Calculated properties

## a-Ni55P23Ta17W5
r²SCAN results
remark: a learned potential made the glass
harmonic phonon specific heat at 500 K: 0.303 kJ/(kg K)
harmonic phonon specific heat at 600 K: 0.306 kJ/(kg K)

## non-crystalline Al2O3–HfO2–SiO2 (29.9 mol% Al2O3, 41.6 mol% HfO2, 28.6 mol% SiO2)
r2SCAN+rVV10 results
remark: a learned potential made the glass
harmonic phonon specific heat at 100 K: 0.156 kJ/(kg K)
harmonic phonon specific heat at 150 K: 0.249 kJ/(kg K)
harmonic phonon specific heat at 200 K: 0.329 kJ/(kg K)
harmonic phonon specific heat at 250 K: 0.393 kJ/(kg K)
harmonic phonon specific heat at 300 K: 0.443 kJ/(kg K)
harmonic phonon specific heat at 400 K: 0.513 kJ/(kg K)

## non-crystalline PbO–Bi2O3–TeO2 (58.8 mol% PbO, 17.6 mol% Bi2O3, 23.5 mol% TeO2)
r2SCAN+rVV10 results
remark: a learned potential made the glass
harmonic phonon specific heat at 500 K: 0.257 kJ/(kg K)
harmonic phonon specific heat at 600 K: 0.262 kJ/(kg K)

## non-crystalline (In2O3)0.312(Ga2O3)0.312(ZnO)0.375
r2SCAN+rVV10 results
remark: a learned potential made the glass
harmonic phonon specific heat at 500 K: 0.496 kJ/(kg K)
harmonic phonon specific heat at 600 K: 0.511 kJ/(kg K)

## non-crystalline In2O3–SnO2–WO3 (53.8 mol% In2O3, 27.7 mol% SnO2, 18.5 mol% WO3)
r2SCAN+rVV10 results
remark: a learned potential made the glass
harmonic phonon specific heat at 500 K: 0.409 kJ/(kg K)
harmonic phonon specific heat at 600 K: 0.422 kJ/(kg K)

## non-crystalline Nb2O5–SiO2–Ta2O5 (57.4 mol% Nb2O5, 36.1 mol% SiO2, 6.6 mol% Ta2O5)
r2SCAN+rVV10 results
remark: a learned potential made the glass; the cells have voids
harmonic phonon specific heat at 100 K: 0.197 kJ/(kg K)
harmonic phonon specific heat at 150 K: 0.298 kJ/(kg K)
harmonic phonon specific heat at 200 K: 0.377 kJ/(kg K)
harmonic phonon specific heat at 250 K: 0.437 kJ/(kg K)
harmonic phonon specific heat at 300 K: 0.484 kJ/(kg K)
harmonic phonon specific heat at 400 K: 0.548 kJ/(kg K)

## amorphous La79Zr21 oxide
r2SCAN+rVV10 results
remark: a learned potential made the glass
harmonic phonon specific heat at 100 K: 0.177 kJ/(kg K)
harmonic phonon specific heat at 150 K: 0.250 kJ/(kg K)
harmonic phonon specific heat at 200 K: 0.299 kJ/(kg K)
harmonic phonon specific heat at 250 K: 0.332 kJ/(kg K)
harmonic phonon specific heat at 300 K: 0.353 kJ/(kg K)
harmonic phonon specific heat at 400 K: 0.379 kJ/(kg K)

## amorphous Al44Si26B18Mg12 oxynitride with 8% N
r2SCAN+rVV10 results
remark: a learned potential made the glass
harmonic phonon specific heat at 500 K: 1.04 kJ/(kg K)
harmonic phonon specific heat at 600 K: 1.10 kJ/(kg K)

## non-crystalline ZrO2-SiO2-HfO2-TiO2 (molar ratio 36:35:23:6)
r2SCAN+rVV10 results
remark: a learned potential made the glass
harmonic phonon specific heat at 500 K: 0.538 kJ/(kg K)
harmonic phonon specific heat at 600 K: 0.562 kJ/(kg K)

## non-crystalline ZnO–SnO2–ZrO2–In2O3 (43.1 mol% ZnO, 31.8 mol% SnO2, 22.6 mol% ZrO2, 2.6 mol% In2O3)
r2SCAN+rVV10 results
remark: a learned potential made the glass
harmonic phonon specific heat at 500 K: 0.501 kJ/(kg K)
harmonic phonon specific heat at 600 K: 0.516 kJ/(kg K)

## non-crystalline ZrO2–Bi2O3 (67.5 mol% ZrO2, 32.5 mol% Bi2O3)
r2SCAN+rVV10 results
remark: a learned potential made the glass
harmonic phonon specific heat at 100 K: 0.147 kJ/(kg K)
harmonic phonon specific heat at 150 K: 0.210 kJ/(kg K)
harmonic phonon specific heat at 200 K: 0.256 kJ/(kg K)
harmonic phonon specific heat at 250 K: 0.289 kJ/(kg K)
harmonic phonon specific heat at 300 K: 0.312 kJ/(kg K)
harmonic phonon specific heat at 400 K: 0.340 kJ/(kg K)

## non-crystalline HfO2–SiO2–La2O3 (56.5 mol% HfO2, 34.8 mol% SiO2, 8.7 mol% La2O3)
r2SCAN+rVV10 results
remark: a learned potential made the glass
harmonic phonon specific heat at 100 K: 0.142 kJ/(kg K)
harmonic phonon specific heat at 150 K: 0.209 kJ/(kg K)
harmonic phonon specific heat at 200 K: 0.262 kJ/(kg K)
harmonic phonon specific heat at 250 K: 0.303 kJ/(kg K)
harmonic phonon specific heat at 300 K: 0.335 kJ/(kg K)
harmonic phonon specific heat at 400 K: 0.379 kJ/(kg K)